Simulation summary

| compound | symmetry | case | experiment | theory | remark | result |
|---|---|---|---|---|---|---|
| rock-salt InN | Fm-3m | on the lattice of ZrN | unstrained InN (P63mc): Debye temperature = 660 K (298 K) | GGA-PBEsol | - | polycrystalline Poisson's ratio ν (Hill average) 0.276; longitudinal wave velocity of the polycrystalline aggregate 6.728 km s⁻¹; transverse acoustic velocity v$_{T}$ in polycrystalline form 3.742 km s⁻¹; elastic-constant Debye temperature T$_{D}$ 546.1 K |
| MoSe$_{2}$ | - | two-dimensional structure, uniaxial Δa/a$_{0}$ = +0.5%, with a the shortest lattice vector | - | PET-MAD-S 1.6 (machine-learned potential) | - | lowest optical-branch frequency at the BZ center (negative for an imaginary mode) 154.6 cm^-1 |
| InGaNb$_{2}$S$_{4}$Se$_{4}$ | - | two-dimensional structure | - | GGA-PBE | - | calculated band-gap energy 0.19 eV |
| LiNb$_{2}$AgO$_{6}$ | R32 | uniaxially strained by -1% along [0001] | - | HSE06@PBE | - | calculated minimum direct band gap 3.407 eV |
| Sc$_{2}$TaNbO$_{8}$ | P1 | - | - | MACE-MPA-0 (machine-learned potential) | - | transverse acoustic velocity v$_{T}$ in polycrystalline form 3.515 km s⁻¹; elastic-constant Debye temperature T$_{D}$ 509.3 K |
| MnCoNi$_{2}$ | Pmmm | uniaxially strained by -3.6% along [100] | - | WC | - | calculated band-gap energy 0.00 eV |
| Ge2P2Te | - | sheet, -2.4% biaxial strain in its plane | - | GGA-PBEsol | - | work function 4.93 eV |
| InSbSTe$_{2}$ | R3m | - | - | LDA | doubtful: the cell is unstable against strain in DFT | G$_{VRH}$ 11.19 GPa; isotropic Young's modulus in the Voigt–Reuss–Hill (VRH) scheme 31.21 GPa; elastic constant C$_{11}$ 84.29 GPa; elastic constant C$_{12}$ 47.64 GPa; elastic constant C$_{13}$ 39.29 GPa; elastic constant C$_{33}$ 49.18 GPa |